Computed values

1. orthorhombic InSc6Si2 [Immm]: r2SCAN Si 3p electron count per atom (filled states) 3.3, band center ε_3p − EF of occupied Si states -2.86 eV